First-principles data

1. CuO(cod) adsorbed on Cu(111), cod: 1,5-cyclooctadiene: rev-vdW-DF2 (remark: this method missed its lab check) formation energy (against Cu(s), CH4(g), H2O(g) and H2(g)) 7.97 eV
2. interstitial O2 in amorphous InGaZnO_x (In:Ga:Zn = 1:3:2), at a site beside a void where it rests at charge 0 as a triplet O2 molecule, with O bonded to In at 2.39 Å, and O bonded to Zn at 2.41 Å, Fermi level at the conduction band minimum, against O2 gas: r2SCAN (remark: a learned potential made the glass; not checked against measurements, and a related check on crystals missed; without dispersion; one site in one model) formation energy (charge 0) 1.14 eV, formation energy (charge -1) 0.25 eV, formation energy (charge -2) -0.45 eV